DFT results

Within HSE12s, Ge1 Pd1 [P2_13] (under 5 GPa pressure) is found to have an electronic density of states near the Fermi level (within about 0.2 eV) of 0.246 states/eV per atom.
Ag1 Cu2 Mg3 [P-3m1] was studied in r2SCAN meta-GGA, where its electronic density of states near the Fermi level (within about 0.2 eV) equals 0.292 states/eV per atom, its direction-averaged ω_p equals 8.552 eV, its basal-plane Drude plasma energy ħω_p equals 8.594 eV, its free-carrier plasma energy in the c direction equals 8.467 eV, its directionally averaged resistivity–mean free path product equals 8.686 10⁻¹⁶ Ω m² and its product of resistivity and electron mean free path in the ab plane equals 8.605 10⁻¹⁶ Ω m².